Simulation summary

When a surface O atom (bonded to 2 Sn, and to Hf of the adsorbate; 0.1 Å above the adsorbate-free surface's top heavy atom) beside reacted HfCp(NMe2)3 (split into C9H17HfN2 (on O) and C2H6N (on Sn)) on pristine rutile SnO₂(110) (coverage 0.78 per nm²) is calculated with r2SCAN+rVV10 (remark: other products may be lower), the shortest O–Sn bond is 2.12 angstrom, the longest O–Sn bond is 2.14 angstrom and the distance from surface O to the bonded Hf atom of the adsorbate is 2.08 angstrom.